DFT results

RbC2O2 [P-1]
functional: r2SCAN meta-GGA
remark: doubtful: two programs disagree under PBEsol
lattice constant a: 4.531 Å
lattice constant c: 6.298 Å